[r²SCAN+rVV10] GaRbTe2 in #140: formation energy = -0.85 eV/atom
[hybrid DFT (HSE06)] Bi2SnAl4Te in #121: computed band gap = 1.07 eV
[DFT (r2SCAN)] FeSi2 in Cmce, (201) surface, no spin: surface energy = 2.34 J/m2
[DFT (r2SCAN)] Sc2SiS in #141: bulk modulus = 89 GPa
[DFT (r2SCAN)] Co5Sc6(001) in #71: surface energy = 1.52 J/m2
[DFT (r2SCAN)] RuCu3O6(12-32) in #148: work function = 5.92 eV
[DFT (r2SCAN)] orthorhombic W3Al2O12, no spin: formation energy = -2.59 eV/atom
[DFT (r2SCAN)] NiTb3Si2(101) in #62: surface energy = 1.07 J/m2
[r²SCAN+rVV10] Nb2MnO6 in #60: density = 5.37 g/cm³, energy above competing phases = -59 meV/atom, cohesive energy = 6.59 eV/atom [experiment: density = 5.26 g/cm³ (columbite, pycnometry)]
[DFT (r2SCAN)] InGeTe2 in #166: formation energy = -0.18 eV/atom
[DFT (r2SCAN)] LiNaO in #129: magnetic moment = 0.00 μB/atom
[r²SCAN, of the electrons alone, at long wavelengths] V2Mg3O8 in #64: birefringence = 0.027, refractive index = 1.886